{"formula": "double perovskite Cs2NaScBr6", "xc": "hybrid DFT (HSE06)", "formation energy [eV/atom]": -2.00}
{"formula": "InAl6Sb3As4", "sg": "C2/m", "case": "at 8 GPa", "xc": "DFT-PBEsol", "electronic DOS in a window of about ±0.4 eV centered on the Fermi energy [states/eV per atom]": 0.331}
{"formula": "In2AlP3", "sg": "Cm", "xc": "DFT-PBEsol", "remark": "without LO-TO splitting", "maximum zone-center phonon frequency (no LO-TO splitting) [cm-1]": 394}
{"formula": "Ca2BiNbO6", "sg": "R-3", "xc": "DFT-PBEsol", "bulk modulus B_0 [GPa]": 131}
{"formula": "cubic SrF2", "sg": "Fm-3m", "xc": "DFT-PBEsol", "Γ-point frequency of the computational cell's topmost phonon branch [cm-1]": 283.3}
{"formula": "ZnBi2F8", "sg": "C2/m", "xc": "DFT (r2SCAN)", "volume per atom [Å^3/atom]": 14.4}
{"formula": "LaPdAs", "sg": "P6_3/mmc", "xc": "hybrid DFT (HSE06)", "computed band gap E_g [eV]": 0.00}
{"formula": "MgSe", "sg": "R3m", "xc": "DFT (r2SCAN)", "remark": "without LO-TO splitting", "maximum zone-center phonon frequency (no LO-TO splitting) [cm-1]": 318}
{"formula": "ZnLuNO", "sg": "Pmma", "xc": "DD-RSH-CAM", "computed minimum direct band gap [eV]": 2.904}
{"formula": "ordered In0.25Al0.75Sb", "sg": "Amm2", "xc": "HISS", "computed minimum direct band gap [eV]": 1.703}
{"formula": "Hg5S2SeTe2", "sg": "R3m", "xc": "DFT-PBEsol", "remark": "without LO-TO splitting", "maximum zone-center phonon frequency (no LO-TO splitting) [cm-1]": 258}
{"formula": "SnTaS3Se", "sg": "P3m1", "xc": "rVV10", "electronic DOS in a window of about ±0.2 eV centered on the Fermi energy [states/eV per atom]": 0.385, "Voigt–Reuss–Hill shear modulus [GPa]": 22.91, "Young's modulus (Voigt–Reuss–Hill average) [GPa]": 57.91, "C11 [GPa]": 126.8, "C12 [GPa]": 35.41, "C13 [GPa]": 14.50}
{"formula": "PTe", "sg": "I4/mmm", "xc": "DFT (r2SCAN)", "volume per atom [Å^3/atom]": 25.4}
{"formula": "AlAs", "case": "+2.4% shear strain between [001] and [110]", "xc": "DSH", "computed minimum direct band gap [eV]": 2.871, "experiment": "unstrained AlAs (F-43m): smallest direct gap 3.13 eV (Gamma-Gamma)"}
{"formula": "Pb3SnO6", "sg": "R-3", "case": "at 1.5 GPa", "xc": "DFT-PBEsol", "volume per atom [Å^3/atom]": 14.2}
{"formula": "ordered Ba0.5Ca0.5F", "sg": "R-3m", "case": "+1.6% uniaxial strain along [11-20], other dimensions held", "xc": "DFT (r2SCAN)", "total energy per atom referenced to zero strain [meV per atom]": 1.365, "uniaxial stress (tension positive) [GPa]": 1.017}